DFT results

Pt3IrO8 [#186]
functional: DFT-r2SCAN
mean Bader charge (Pt): 1.62 e
mean Bader charge (Ir): 1.78 e
mean Bader charge (O): -0.83 e

Nb2Zn2Al [#65]
functional: DFT-r2SCAN
mean Bader charge (Nb): 0.39 e
mean Bader charge (Zn): -0.63 e
mean Bader charge (Al): 0.48 e

Sr6Pt(CN2)2N3 [P21212]
functional: DFT-r2SCAN
mean Bader charge (Sr): 1.48 e
mean Bader charge (Pt): -0.39 e
mean Bader charge (C): 1.58 e
mean Bader charge (N): -1.66 e

BaAu2Sn2 [#139]
functional: DFT-r2SCAN
mean Bader charge (Ba): 1.34 e
mean Bader charge (Au): -0.96 e
mean Bader charge (Sn): 0.29 e

RbCd3Br7 [#12]
functional: r2SCAN+rVV10
mean Bader charge (Rb): 0.86 e
mean Bader charge (Cd): 1.08 e
mean Bader charge (Br): -0.59 e

Ca2RhO4 [#142]
functional: DFT-r2SCAN
mean Bader charge (Ca): 1.59 e
mean Bader charge (Rh): 1.61 e
mean Bader charge (O): -1.20 e

In3VF6 [#58]
functional: r2SCAN+U
mean Bader charge (In): 0.87 e
mean Bader charge (V): 2.11 e
mean Bader charge (F): -0.79 e

MgAg4Zn8 [Pmm2]
functional: DFT-r2SCAN
mean Bader charge (Mg): 1.42 e
mean Bader charge (Ag): -0.43 e
mean Bader charge (Zn): 0.04 e